Relaxed structures from a DFT study of Ni on Si's site at the threading edge (a-type) dislocation in SiC (P63mc)

They can include metastable forms and reference structures, such as a clean host or a free molecule. Learned potentials proposed many of the starting structures, and made any amorphous part.

The defect in the perfect supercell (C240NiSi239, charge -2, net moment 2 μB), relaxed in r2SCAN:
480
Lattice="15.3883 -15.992 0 15.3883 15.992 0 0 0 10.0766" pbc="T T T"
Si 6.152 -5.331 -0.001
Si 0.026 0.004 0.001
Si 3.052 0.004 0.001
Si 13.85 7.997 -0.001
Si 16.927 7.997 -0.001
Si 20.004 7.997 -0.001
Si 12.314 10.661 -0.001
Si 15.39 10.665 -0.001
Si 18.464 10.665 -0.001
C 13.852 -13.328 1.885
C 16.927 -13.316 1.896
C 12.312 -10.661 1.886
C 15.385 -10.656 1.878
C 18.469 -10.655 1.878
C 7.695 -7.998 1.888
C 10.772 -7.996 1.887
C 13.849 -7.992 1.885
C 16.927 -7.993 1.883
C 20.006 -7.993 1.885
C 6.157 -5.334 1.888
C 9.234 -5.332 1.887
C 12.31 -5.329 1.886
C 15.388 -5.328 1.885
C 18.466 -5.329 1.885
C 21.544 -5.329 1.886
C 24.621 -5.332 1.887
C 4.62 -2.671 1.887
C 7.695 -2.667 1.887
C 10.772 -2.665 1.887
C 13.849 -2.664 1.886
C 16.927 -2.664 1.886
C 20.005 -2.664 1.886
C 23.082 -2.665 1.887
C 26.159 -2.667 1.887
C 3.091 -0.01 1.905
C 6.159 -0.002 1.885
C 9.234 -0.001 1.887
C 12.311 0 1.887
C 15.389 0 1.887
C 18.466 0 1.887
C 21.543 0 1.887
C 24.62 -0.001 1.887
C 27.696 -0.002 1.885
C 30.764 -0.01 1.905
C 4.614 2.664 1.885
C 7.693 2.664 1.887
C 10.771 2.665 1.887
C 13.849 2.665 1.887
C 16.927 2.665 1.887
C 20.005 2.665 1.887
C 23.083 2.665 1.887
C 26.162 2.664 1.887
C 6.155 5.331 1.886
C 9.232 5.329 1.887
C 12.31 5.329 1.888
C 15.388 5.329 1.888
C 18.466 5.329 1.888
C 21.544 5.329 1.888
C 24.623 5.329 1.887
C 7.694 7.996 1.887
C 10.771 7.994 1.888
C 13.849 7.994 1.888
C 16.927 7.994 1.889
C 20.006 7.994 1.888
C 12.309 10.658 1.888
C 15.388 10.659 1.889
C 18.466 10.659 1.889
C 13.846 13.321 1.887
C 16.927 13.325 1.89
Si 15.396 -14.221 2.528
Si 13.857 -11.556 2.517
Si 16.927 -11.548 2.515
Si 9.235 -8.886 2.518
Si 12.313 -8.888 2.517
Si 15.389 -8.888 2.515
Si 18.466 -8.888 2.515
Si 21.541 -8.888 2.517
Si 7.693 -6.22 2.519
Si 10.771 -6.22 2.517
Si 13.849 -6.22 2.516
Si 16.927 -6.222 2.515
Si 20.005 -6.22 2.516
Si 23.083 -6.22 2.517
Si 6.151 -3.553 2.52
Si 9.229 -3.553 2.518
Si 12.309 -3.553 2.517
Si 15.388 -3.555 2.517
Si 18.467 -3.555 2.517
Si 21.546 -3.554 2.517
Si 24.625 -3.553 2.518
Si 1.539 -0.882 2.531
Si 4.615 -0.89 2.527
Si 7.688 -0.887 2.519
Si 10.768 -0.888 2.518
Si 13.848 -0.888 2.517
Si 16.927 -0.889 2.517
Si 20.006 -0.888 2.517
Si 23.086 -0.888 2.518
Si 26.166 -0.887 2.519
Si 29.239 -0.89 2.528
Si 3.07 1.77 2.528
Si 6.145 1.774 2.519
Si 9.227 1.776 2.518
Si 12.308 1.777 2.518
Si 15.387 1.777 2.518
Si 18.467 1.777 2.518
Si 21.547 1.777 2.518
Si 24.628 1.776 2.518
Si 27.709 1.774 2.519
Si 4.609 4.436 2.517
Si 7.688 4.439 2.518
Si 10.768 4.441 2.518
Si 13.848 4.443 2.518
Si 16.927 4.443 2.518
Si 20.006 4.443 2.518
Si 23.086 4.441 2.518
Si 26.166 4.439 2.518
Si 9.231 7.106 2.518
Si 12.31 7.108 2.519
Si 15.388 7.109 2.519
Si 18.466 7.109 2.519
Si 21.544 7.108 2.519
Si 10.773 9.772 2.519
Si 13.851 9.775 2.52
Si 16.927 9.777 2.52
Si 20.003 9.775 2.52
Si 12.315 12.439 2.52
Si 15.39 12.445 2.522
Si 18.464 12.445 2.522
C 15.39 -14.214 4.416
C 13.851 -11.548 4.411
C 16.927 -11.526 4.389
C 9.235 -8.886 4.413
C 12.311 -8.883 4.412
C 15.386 -8.876 4.409
C 18.468 -8.875 4.409
C 21.543 -8.883 4.412
C 7.697 -6.223 4.413
C 10.773 -6.219 4.412
C 13.849 -6.214 4.411
C 16.927 -6.214 4.41
C 20.006 -6.214 4.411
C 23.082 -6.219 4.412
C 6.159 -3.56 4.414
C 9.235 -3.555 4.413
C 12.311 -3.552 4.412
C 15.388 -3.551 4.411
C 18.466 -3.551 4.411
C 21.543 -3.552 4.412
C 24.619 -3.555 4.413
C 1.539 -0.891 4.42
C 4.628 -0.898 4.408
C 7.699 -0.89 4.413
C 10.774 -0.888 4.412
C 13.85 -0.887 4.412
C 16.927 -0.887 4.412
C 20.004 -0.887 4.412
C 23.081 -0.888 4.413
C 26.156 -0.89 4.413
C 29.226 -0.898 4.409
C 3.076 1.778 4.416
C 6.154 1.775 4.413
C 9.233 1.776 4.413
C 12.311 1.777 4.413
C 15.388 1.777 4.413
C 18.466 1.777 4.413
C 21.544 1.777 4.413
C 24.622 1.776 4.413
C 27.7 1.775 4.413
C 4.615 4.444 4.411
C 7.693 4.441 4.412
C 10.771 4.441 4.413
C 13.849 4.442 4.413
C 16.927 4.442 4.413
C 20.005 4.442 4.413
C 23.083 4.441 4.413
C 26.162 4.441 4.412
C 9.232 7.106 4.413
C 12.31 7.106 4.413
C 15.388 7.106 4.414
C 18.466 7.106 4.414
C 21.545 7.106 4.413
C 10.769 9.769 4.413
C 13.849 9.77 4.415
C 16.927 9.771 4.415
C 20.006 9.77 4.415
C 12.307 12.432 4.414
C 15.387 12.436 4.416
C 18.467 12.436 4.416
Si 13.863 -13.333 5.044
Si 12.319 -10.666 5.037
Si 15.395 -10.66 5.038
Si 18.46 -10.66 5.038
Si 7.697 -7.998 5.037
Si 10.775 -7.998 5.036
Si 13.851 -7.995 5.035
Si 16.927 -7.996 5.034
Si 20.003 -7.995 5.035
Si 6.156 -5.33 5.039
Si 9.233 -5.331 5.037
Si 12.31 -5.33 5.035
Si 15.388 -5.33 5.035
Si 18.466 -5.33 5.035
Si 21.544 -5.33 5.035
Si 24.621 -5.331 5.037
Si 4.616 -2.662 5.048
Si 7.691 -2.665 5.038
Si 10.77 -2.665 5.036
Si 13.849 -2.665 5.035
Si 16.927 -2.665 5.035
Si 20.006 -2.665 5.035
Si 23.084 -2.665 5.036
Si 26.163 -2.665 5.038
Si 6.149 -0.004 5.044
Si 9.229 -0.001 5.038
Si 12.309 0 5.036
Si 15.388 0 5.036
Si 18.466 0 5.036
Si 21.545 0 5.036
Si 24.625 -0.001 5.038
Si 27.706 -0.004 5.044
Si 4.603 2.659 5.044
Si 7.685 2.661 5.038
Si 10.767 2.664 5.037
Si 13.848 2.665 5.037
Si 16.927 2.666 5.037
Si 20.007 2.665 5.037
Si 23.087 2.664 5.037
Si 26.17 2.661 5.038
Si 6.147 5.326 5.037
Si 9.227 5.328 5.037
Si 12.308 5.33 5.037
Si 15.387 5.332 5.037
Si 18.467 5.332 5.037
Si 21.547 5.33 5.037
Si 24.627 5.328 5.037
Si 7.691 7.994 5.036
Si 10.769 7.994 5.037
Si 13.849 7.998 5.038
Si 16.927 7.999 5.038
Si 20.006 7.998 5.038
Si 12.31 10.661 5.039
Si 15.389 10.668 5.04
Si 18.466 10.668 5.04
Si 13.85 13.33 5.048
Si 16.927 13.338 5.049
Si 16.927 -13.314 5.058
Si 0.001 -0.002 5.073
Si 3.077 -0.002 5.072
C 13.851 -13.325 6.926
C 16.927 -13.173 6.869
C 12.309 -10.659 6.925
C 15.372 -10.631 6.925
C 18.483 -10.631 6.925
C 7.696 -8.001 6.926
C 10.771 -7.995 6.925
C 13.843 -7.983 6.924
C 16.927 -7.986 6.922
C 20.012 -7.982 6.924
C 6.16 -5.343 6.927
C 9.234 -5.332 6.926
C 12.308 -5.326 6.924
C 15.388 -5.326 6.924
C 18.467 -5.326 6.924
C 21.546 -5.326 6.924
C 24.62 -5.332 6.926
C 4.625 -2.691 6.932
C 7.697 -2.668 6.926
C 10.772 -2.664 6.925
C 13.85 -2.663 6.925
C 16.927 -2.663 6.924
C 20.005 -2.663 6.925
C 23.082 -2.664 6.925
C 26.157 -2.668 6.926
C 3.158 -0.061 6.904
C 30.696 -0.061 6.904
C 6.173 0 6.929
C 9.24 0 6.926
C 12.313 0.001 6.925
C 15.389 0.001 6.925
C 18.465 0.001 6.925
C 21.541 0.001 6.925
C 24.614 0 6.926
C 27.681 0 6.93
C 4.615 2.667 6.926
C 7.695 2.666 6.926
C 10.772 2.665 6.926
C 13.85 2.665 6.926
C 16.927 2.665 6.926
C 20.005 2.665 6.926
C 23.082 2.665 6.926
C 26.16 2.666 6.926
C 6.157 5.333 6.925
C 9.233 5.329 6.925
C 12.311 5.329 6.926
C 15.388 5.329 6.926
C 18.466 5.329 6.926
C 21.544 5.329 6.926
C 24.621 5.329 6.925
C 7.695 7.997 6.925
C 10.77 7.991 6.926
C 13.849 7.992 6.927
C 16.927 7.992 6.927
C 20.005 7.992 6.927
C 12.306 10.649 6.927
C 15.388 10.655 6.928
C 18.466 10.655 6.928
C 13.841 13.3 6.932
C 16.927 13.32 6.93
Si 15.411 -12.437 7.542
Si 18.444 -12.436 7.542
Si 16.927 -9.774 7.549
Ni 1.539 0.944 7.546
Si 12.325 -12.445 7.554
Si 10.776 -9.776 7.555
Si 13.849 -9.765 7.553
Si 20.006 -9.765 7.553
Si 9.234 -7.109 7.556
Si 12.309 -7.104 7.555
Si 15.388 -7.107 7.553
Si 18.466 -7.107 7.553
Si 21.545 -7.104 7.555
Si 4.62 -4.446 7.557
Si 7.692 -4.443 7.556
Si 10.77 -4.441 7.556
Si 13.848 -4.442 7.555
Si 16.927 -4.442 7.554
Si 20.006 -4.442 7.555
Si 23.085 -4.441 7.556
Si 26.162 -4.443 7.556
Si 3.075 -1.753 7.555
Si 6.146 -1.777 7.554
Si 9.229 -1.776 7.556
Si 12.309 -1.777 7.556
Si 15.388 -1.777 7.555
Si 18.466 -1.777 7.555
Si 21.546 -1.777 7.556
Si 24.625 -1.776 7.556
Si 27.708 -1.777 7.554
Si 4.59 0.872 7.551
Si 7.692 0.886 7.556
Si 10.771 0.888 7.556
Si 13.849 0.888 7.556
Si 16.927 0.888 7.556
Si 20.006 0.888 7.556
Si 23.084 0.888 7.556
Si 26.163 0.886 7.556
Si 29.264 0.872 7.551
Si 6.141 3.547 7.554
Si 9.226 3.551 7.556
Si 12.308 3.553 7.556
Si 15.388 3.554 7.556
Si 18.467 3.554 7.556
Si 21.547 3.553 7.556
Si 24.628 3.551 7.556
Si 7.69 6.216 7.555
Si 10.768 6.216 7.556
Si 13.848 6.219 7.557
Si 16.927 6.22 7.557
Si 20.006 6.219 7.557
Si 23.086 6.216 7.556
Si 9.232 8.883 7.556
Si 12.308 8.881 7.557
Si 15.389 8.886 7.558
Si 18.466 8.886 7.558
Si 21.546 8.881 7.557
Si 13.846 11.546 7.557
Si 16.927 11.56 7.558
Si 15.391 14.238 7.556
C 15.39 -12.436 9.446
C 18.464 -12.436 9.446
C 13.847 -9.769 9.448
C 16.927 -9.77 9.446
C 20.008 -9.768 9.448
C 15.388 -7.105 9.449
C 18.467 -7.105 9.449
C 21.545 -7.105 9.45
C 13.849 -4.441 9.45
C 16.927 -4.441 9.45
C 20.006 -4.441 9.45
C 12.311 -12.439 9.451
C 10.771 -9.773 9.451
C 9.233 -7.108 9.451
C 12.309 -7.105 9.45
C 4.618 -4.449 9.453
C 7.694 -4.444 9.452
C 10.771 -4.441 9.451
C 23.083 -4.441 9.451
C 26.16 -4.444 9.452
C 3.08 -1.784 9.455
C 6.155 -1.779 9.452
C 9.233 -1.777 9.451
C 12.31 -1.776 9.451
C 15.388 -1.776 9.45
C 18.466 -1.776 9.45
C 21.544 -1.777 9.451
C 24.622 -1.777 9.451
C 27.699 -1.779 9.452
C 4.615 0.885 9.452
C 7.696 0.888 9.452
C 10.773 0.888 9.451
C 13.85 0.888 9.451
C 16.927 0.888 9.451
C 20.005 0.888 9.451
C 23.082 0.888 9.451
C 26.159 0.888 9.452
C 29.239 0.885 9.453
C 6.155 3.553 9.451
C 9.233 3.553 9.451
C 12.311 3.553 9.451
C 15.388 3.552 9.451
C 18.466 3.552 9.451
C 21.544 3.552 9.451
C 24.622 3.553 9.451
C 7.695 6.219 9.451
C 10.771 6.217 9.451
C 13.849 6.217 9.452
C 16.927 6.217 9.452
C 20.005 6.217 9.452
C 23.083 6.217 9.451
C 9.233 8.884 9.451
C 12.31 8.88 9.452
C 15.388 8.881 9.453
C 18.466 8.881 9.453
C 21.545 8.88 9.452
C 13.848 11.543 9.453
C 16.927 11.546 9.454
C 15.385 14.208 9.455
C 1.539 0.869 9.556
Si 16.927 -13.361 10.068
Si 13.864 -13.335 10.067
Si 12.316 -10.666 10.072
Si 15.39 -10.672 10.067
Si 18.464 -10.672 10.067
Si 7.694 -7.997 10.075
Si 10.772 -7.998 10.074
Si 13.849 -7.999 10.072
Si 16.927 -8.002 10.071
Si 20.005 -7.999 10.072
Si 9.23 -5.33 10.074
Si 12.309 -5.331 10.074
Si 15.388 -5.333 10.073
Si 18.467 -5.333 10.073
Si 21.546 -5.331 10.074
Si 24.624 -5.33 10.074
Si 4.608 -2.662 10.074
Si 7.687 -2.663 10.074
Si 10.768 -2.664 10.074
Si 13.848 -2.666 10.074
Si 16.927 -2.666 10.073
Si 20.007 -2.666 10.074
Si 23.087 -2.664 10.074
Si 26.168 -2.663 10.074
Si 6.142 0.003 10.072
Si 9.227 0.001 10.075
Si 12.308 0 10.075
Si 15.388 0 10.074
Si 18.467 0 10.074
Si 21.546 0 10.074
Si 24.627 0.001 10.075
Si 27.712 0.003 10.072
Si 4.602 2.657 10.067
Si 7.686 2.663 10.074
Si 10.768 2.665 10.075
Si 13.848 2.665 10.075
Si 16.927 2.665 10.075
Si 20.007 2.665 10.075
Si 23.087 2.665 10.075
Si 26.168 2.663 10.074
Si 6.151 5.326 10.072
Si 9.23 5.329 10.074
Si 12.309 5.33 10.075
Si 15.388 5.331 10.075
Si 18.466 5.331 10.075
Si 21.545 5.33 10.075
Si 24.625 5.329 10.074
Si 7.694 7.994 10.074
Si 10.772 7.995 10.075
Si 13.858 13.33 10.074
Si 16.927 13.337 10.073

The defect in the perfect supercell (C240NiSi239, charge -2, net moment 2 μB), relaxed in r2SCAN:
480
Lattice="15.3883 -15.992 0 15.3883 15.992 0 0 0 10.0766" pbc="T T T"
C 13.846 -13.323 1.886
C 16.926 -13.327 1.887
C 12.309 -10.655 1.888
C 15.388 -10.66 1.884
C 18.466 -10.659 1.887
C 7.695 -7.996 1.887
C 10.772 -7.992 1.888
C 13.85 -7.994 1.887
C 16.927 -7.995 1.887
C 20.005 -7.995 1.887
C 6.158 -5.332 1.887
C 9.234 -5.33 1.887
C 12.312 -5.329 1.887
C 15.389 -5.329 1.887
C 18.466 -5.33 1.887
C 21.543 -5.331 1.887
C 24.62 -5.332 1.887
C 4.62 -2.667 1.885
C 7.697 -2.666 1.887
C 10.774 -2.665 1.887
C 13.85 -2.665 1.887
C 16.927 -2.665 1.887
C 20.004 -2.666 1.887
C 23.081 -2.666 1.887
C 26.159 -2.666 1.885
C 3.082 -0.003 1.888
C 6.161 -0.002 1.888
C 9.236 -0.001 1.888
C 12.312 0 1.887
C 15.388 0 1.887
C 18.464 0 1.887
C 21.54 -0.001 1.888
C 24.614 -0.002 1.888
C 27.694 0.001 1.886
C 4.616 2.664 1.887
C 7.695 2.664 1.888
C 10.772 2.665 1.887
C 13.85 2.665 1.887
C 16.927 2.665 1.887
C 20.004 2.665 1.887
C 23.081 2.665 1.887
C 26.158 2.666 1.887
C 6.155 5.33 1.887
C 9.232 5.33 1.888
C 12.31 5.33 1.888
C 15.388 5.33 1.888
C 18.466 5.33 1.887
C 21.545 5.329 1.888
C 24.621 5.332 1.887
C 7.693 7.995 1.887
C 10.77 7.994 1.888
C 13.849 7.996 1.888
C 16.928 7.995 1.888
C 20.008 7.993 1.888
C 12.308 10.659 1.888
C 15.389 10.661 1.888
C 18.471 10.657 1.888
C 13.849 13.326 1.888
C 16.932 13.323 1.889
C 0.004 -0.004 1.991
Si 15.386 -14.244 2.514
Si 13.85 -11.56 2.513
Si 16.924 -11.563 2.513
Si 9.235 -8.886 2.518
Si 12.311 -8.887 2.518
Si 15.388 -8.891 2.516
Si 18.465 -8.889 2.518
Si 21.542 -8.887 2.518
Si 7.694 -6.219 2.518
Si 10.771 -6.219 2.518
Si 13.85 -6.222 2.518
Si 16.927 -6.222 2.518
Si 20.006 -6.221 2.518
Si 23.084 -6.219 2.518
Si 6.151 -3.552 2.517
Si 9.231 -3.553 2.518
Si 12.31 -3.554 2.518
Si 15.389 -3.555 2.518
Si 18.467 -3.555 2.518
Si 21.546 -3.554 2.518
Si 24.627 -3.551 2.517
Si 1.516 -0.877 2.51
Si 4.607 -0.886 2.514
Si 7.691 -0.888 2.519
Si 10.771 -0.888 2.518
Si 13.849 -0.888 2.518
Si 16.927 -0.889 2.518
Si 20.006 -0.889 2.518
Si 23.085 -0.888 2.519
Si 26.169 -0.884 2.513
Si 29.26 -0.874 2.515
Si 3.066 1.768 2.514
Si 6.148 1.774 2.517
Si 9.23 1.776 2.518
Si 12.31 1.778 2.518
Si 15.388 1.778 2.518
Si 18.467 1.777 2.518
Si 21.546 1.776 2.518
Si 24.627 1.775 2.517
Si 27.708 1.771 2.514
Si 4.611 4.436 2.517
Si 7.691 4.44 2.518
Si 10.771 4.443 2.518
Si 13.849 4.444 2.518
Si 16.928 4.444 2.518
Si 20.006 4.443 2.518
Si 23.086 4.44 2.518
Si 26.165 4.438 2.517
Si 9.232 7.107 2.518
Si 12.311 7.111 2.518
Si 15.389 7.112 2.518
Si 18.466 7.11 2.518
Si 21.545 7.107 2.518
Si 10.775 9.776 2.518
Si 13.852 9.78 2.517
Si 16.927 9.78 2.517
Si 20.004 9.774 2.519
Si 12.32 12.446 2.514
Si 18.46 12.444 2.515
Si 15.39 12.451 2.515
C 15.388 -14.203 4.423
C 13.848 -11.543 4.408
C 16.927 -11.546 4.409
C 9.234 -8.885 4.413
C 12.31 -8.88 4.413
C 15.388 -8.882 4.411
C 18.466 -8.883 4.413
C 21.543 -8.885 4.413
C 7.697 -6.22 4.413
C 10.773 -6.217 4.413
C 13.85 -6.217 4.412
C 16.927 -6.218 4.412
C 20.004 -6.219 4.413
C 23.081 -6.22 4.413
C 6.16 -3.556 4.412
C 9.236 -3.554 4.413
C 12.312 -3.553 4.413
C 15.389 -3.553 4.413
C 18.465 -3.553 4.413
C 21.542 -3.554 4.413
C 24.619 -3.555 4.412
C 1.553 -0.897 4.424
C 4.624 -0.892 4.41
C 7.698 -0.889 4.413
C 10.774 -0.888 4.413
C 13.85 -0.888 4.413
C 16.927 -0.888 4.413
C 20.003 -0.889 4.413
C 23.078 -0.89 4.413
C 26.154 -0.891 4.409
C 29.226 -0.895 4.424
C 3.076 1.775 4.413
C 6.155 1.776 4.413
C 9.234 1.777 4.413
C 12.311 1.777 4.413
C 15.388 1.777 4.413
C 18.465 1.777 4.413
C 21.543 1.776 4.413
C 24.621 1.776 4.413
C 27.699 1.776 4.412
C 4.616 4.441 4.413
C 7.693 4.441 4.413
C 10.772 4.442 4.413
C 13.85 4.442 4.413
C 16.927 4.442 4.413
C 20.005 4.442 4.413
C 23.083 4.441 4.413
C 26.161 4.442 4.413
C 9.232 7.106 4.413
C 12.31 7.107 4.413
C 15.389 7.108 4.413
C 18.467 7.107 4.413
C 21.546 7.106 4.413
C 10.77 9.771 4.413
C 13.85 9.773 4.413
C 16.929 9.773 4.413
C 20.009 9.77 4.413
C 12.307 12.435 4.41
C 15.39 12.439 4.414
C 18.473 12.433 4.41
Si 13.856 -13.326 5.039
Si 16.92 -13.329 5.041
Si 12.315 -10.664 5.037
Si 15.388 -10.666 5.035
Si 18.461 -10.666 5.037
Si 7.697 -7.997 5.037
Si 10.774 -7.996 5.037
Si 13.851 -7.998 5.036
Si 16.926 -7.999 5.036
Si 20.003 -7.998 5.036
Si 6.156 -5.33 5.037
Si 9.234 -5.33 5.036
Si 12.312 -5.331 5.036
Si 15.389 -5.332 5.036
Si 18.466 -5.332 5.036
Si 21.544 -5.331 5.036
Si 24.622 -5.329 5.036
Si 4.615 -2.665 5.036
Si 7.693 -2.665 5.037
Si 10.772 -2.665 5.036
Si 13.85 -2.666 5.036
Si 16.927 -2.666 5.036
Si 20.006 -2.666 5.036
Si 23.085 -2.666 5.036
Si 26.164 -2.663 5.036
Si 0.002 -0.002 5.04
Si 3.074 -0.008 5.041
Si 6.151 -0.003 5.037
Si 9.231 -0.001 5.037
Si 12.31 0 5.037
Si 15.388 0 5.036
Si 18.467 0 5.037
Si 21.545 -0.001 5.037
Si 24.626 -0.002 5.037
Si 27.702 -0.006 5.04
Si 4.607 2.658 5.039
Si 7.688 2.663 5.037
Si 10.769 2.665 5.037
Si 13.849 2.667 5.037
Si 16.928 2.667 5.037
Si 20.007 2.665 5.037
Si 23.088 2.663 5.037
Si 26.169 2.66 5.039
Si 6.15 5.327 5.037
Si 9.23 5.33 5.037
Si 12.309 5.333 5.037
Si 15.389 5.334 5.037
Si 18.468 5.333 5.037
Si 21.547 5.33 5.037
Si 24.627 5.328 5.037
Si 7.692 7.995 5.037
Si 10.771 7.998 5.037
Si 13.85 8.002 5.037
Si 16.928 8.002 5.037
Si 20.007 7.997 5.037
Si 12.312 10.667 5.037
Si 15.39 10.672 5.04
Si 18.468 10.666 5.037
Si 13.848 13.333 5.042
Si 16.932 13.333 5.041
C 15.385 -15.991 6.931
C 13.847 -13.315 6.915
C 16.929 -13.321 6.92
C 12.309 -10.657 6.924
C 15.388 -10.658 6.924
C 18.467 -10.66 6.925
C 7.695 -7.997 6.926
C 10.771 -7.993 6.925
C 13.85 -7.993 6.925
C 16.927 -7.994 6.925
C 20.005 -7.995 6.925
C 6.158 -5.332 6.925
C 9.234 -5.33 6.925
C 12.312 -5.329 6.925
C 15.389 -5.329 6.925
C 18.466 -5.33 6.925
C 21.543 -5.331 6.925
C 24.62 -5.332 6.925
C 4.622 -2.668 6.924
C 7.698 -2.666 6.925
C 10.774 -2.665 6.925
C 13.85 -2.664 6.925
C 16.927 -2.665 6.925
C 20.003 -2.665 6.925
C 23.08 -2.666 6.925
C 26.158 -2.667 6.924
C 3.087 -0.004 6.919
C 6.16 -0.001 6.925
C 9.236 0 6.925
C 12.312 0 6.925
C 15.388 0 6.925
C 18.464 0 6.925
C 21.54 0 6.925
C 24.616 -0.001 6.925
C 27.688 -0.004 6.916
C 4.616 2.664 6.928
C 7.695 2.665 6.926
C 10.773 2.665 6.926
C 13.85 2.666 6.926
C 16.927 2.665 6.926
C 20.004 2.665 6.926
C 23.082 2.665 6.926
C 26.16 2.665 6.928
C 6.155 5.33 6.926
C 9.233 5.33 6.926
C 12.311 5.33 6.926
C 15.389 5.331 6.926
C 18.466 5.33 6.926
C 21.544 5.329 6.925
C 24.621 5.331 6.926
C 7.694 7.995 6.926
C 10.771 7.994 6.925
C 13.85 7.996 6.926
C 16.928 7.995 6.926
C 20.007 7.993 6.925
C 12.31 10.659 6.925
C 15.39 10.661 6.928
C 18.47 10.657 6.925
C 13.846 13.322 6.921
C 16.936 13.32 6.919
Si 12.317 -12.44 7.566
Si 15.387 -12.448 7.558
Si 18.458 -12.444 7.564
Si 10.774 -9.773 7.557
Si 13.85 -9.777 7.556
Si 16.925 -9.778 7.556
Si 20.001 -9.776 7.557
Si 9.234 -7.107 7.556
Si 12.312 -7.109 7.556
Si 15.389 -7.11 7.556
Si 18.465 -7.11 7.556
Si 21.543 -7.108 7.556
Si 4.616 -4.44 7.557
Si 7.693 -4.441 7.556
Si 10.772 -4.442 7.556
Si 13.85 -4.443 7.556
Si 16.927 -4.443 7.556
Si 20.006 -4.443 7.556
Si 23.084 -4.442 7.556
Si 26.163 -4.439 7.557
Si 3.073 -1.774 7.559
Si 6.152 -1.777 7.557
Si 9.232 -1.777 7.556
Si 12.311 -1.777 7.556
Si 15.389 -1.777 7.556
Si 18.467 -1.777 7.556
Si 21.546 -1.777 7.556
Si 24.625 -1.776 7.557
Si 27.707 -1.772 7.559
Si 1.543 0.886 7.582
Si 4.61 0.882 7.567
Si 7.691 0.886 7.558
Si 10.771 0.888 7.557
Si 13.849 0.889 7.556
Si 16.927 0.889 7.556
Si 20.005 0.888 7.556
Si 23.084 0.886 7.557
Si 26.166 0.884 7.566
Si 29.226 0.896 7.579
Si 6.149 3.549 7.558
Si 9.229 3.553 7.557
Si 12.31 3.555 7.556
Si 15.388 3.556 7.556
Si 18.467 3.555 7.556
Si 21.547 3.553 7.557
Si 24.627 3.551 7.558
Si 7.691 6.217 7.557
Si 10.77 6.22 7.557
Si 13.849 6.223 7.557
Si 16.928 6.222 7.557
Si 20.007 6.219 7.557
Si 23.085 6.218 7.557
Si 9.233 8.885 7.556
Si 12.31 8.888 7.557
Si 15.389 8.892 7.559
Si 18.468 8.887 7.558
Si 21.545 8.885 7.556
Si 13.851 11.559 7.565
Si 16.93 11.557 7.567
Si 15.393 14.211 7.583
C 15.385 -12.436 9.449
C 3.085 -1.782 9.449
C 27.697 -1.775 9.45
C 1.642 0.932 9.417
C 29.092 0.974 9.397
C 15.403 14.1 9.417
C 12.293 -12.403 9.456
C 18.473 -12.42 9.455
C 10.764 -9.759 9.451
C 13.848 -9.767 9.451
C 16.927 -9.769 9.451
C 20.009 -9.766 9.451
C 9.231 -7.103 9.451
C 12.31 -7.104 9.451
C 15.389 -7.105 9.451
C 18.466 -7.106 9.451
C 21.544 -7.105 9.451
C 4.622 -4.447 9.451
C 7.697 -4.442 9.451
C 10.773 -4.441 9.451
C 13.85 -4.441 9.451
C 16.927 -4.441 9.451
C 20.004 -4.442 9.451
C 23.081 -4.443 9.451
C 26.158 -4.444 9.451
C 6.162 -1.779 9.451
C 9.237 -1.777 9.451
C 12.313 -1.776 9.451
C 15.389 -1.776 9.451
C 18.465 -1.777 9.451
C 21.541 -1.778 9.451
C 24.617 -1.779 9.451
C 4.644 0.882 9.457
C 7.707 0.887 9.452
C 10.777 0.888 9.451
C 13.851 0.889 9.451
C 16.925 0.888 9.451
C 19.999 0.888 9.451
C 23.067 0.888 9.451
C 26.122 0.886 9.456
C 6.158 3.554 9.452
C 9.235 3.553 9.451
C 12.311 3.553 9.451
C 15.388 3.553 9.451
C 18.465 3.553 9.451
C 21.541 3.553 9.451
C 24.615 3.557 9.452
C 7.695 6.219 9.451
C 10.771 6.216 9.451
C 13.849 6.217 9.452
C 16.927 6.217 9.452
C 20.007 6.215 9.451
C 23.081 6.22 9.451
C 9.232 8.883 9.451
C 12.306 8.877 9.452
C 15.389 8.88 9.452
C 18.473 8.872 9.452
C 21.545 8.883 9.451
C 13.838 11.533 9.455
C 16.947 11.526 9.457
Si 16.925 -13.357 10.066
Si 13.836 -13.342 10.064
Si 12.303 -10.653 10.075
Si 15.387 -10.675 10.071
Si 18.467 -10.663 10.074
Si 7.694 -7.995 10.075
Si 10.769 -7.992 10.075
Si 13.85 -7.999 10.074
Si 16.927 -8 10.074
Si 20.006 -7.996 10.074
Si 6.154 -5.329 10.074
Si 9.231 -5.328 10.075
Si 12.311 -5.331 10.074
Si 15.389 -5.332 10.074
Si 18.467 -5.332 10.074
Si 21.546 -5.33 10.074
Si 24.625 -5.329 10.074
Si 4.609 -2.661 10.072
Si 7.692 -2.664 10.074
Si 10.771 -2.665 10.075
Si 13.85 -2.666 10.075
Si 16.928 -2.666 10.075
Si 20.006 -2.666 10.075
Si 23.086 -2.664 10.074
Si 26.172 -2.658 10.072
Si 3.057 0.007 10.068
Si 6.16 0.001 10.075
Si 9.235 0 10.075
Si 12.312 0 10.075
Si 15.388 0 10.075
Si 18.465 0 10.075
Si 21.54 0 10.075
Si 24.612 0.002 10.075
Si 27.706 0.02 10.065
Ni 30.736 0.02 10.06
Si 4.609 2.657 10.072
Si 7.692 2.663 10.074
Si 10.771 2.665 10.075
Si 13.849 2.666 10.075
Si 16.927 2.666 10.075
Si 20.005 2.665 10.075
Si 23.083 2.664 10.074
Si 26.164 2.664 10.071
Si 6.153 5.328 10.074
Si 9.232 5.329 10.075
Si 12.31 5.332 10.075
Si 15.388 5.332 10.075
Si 18.466 5.331 10.075
Si 21.545 5.329 10.075
Si 24.622 5.331 10.074
Si 7.695 7.996 10.075
Si 10.772 7.995 10.075
Si 13.85 7.999 10.074
Si 16.928 7.998 10.074
Si 20.007 7.993 10.075
Si 12.313 10.66 10.075
Si 15.392 10.67 10.073
Si 18.468 10.655 10.075
Si 13.875 13.341 10.067
Si 16.911 13.338 10.069
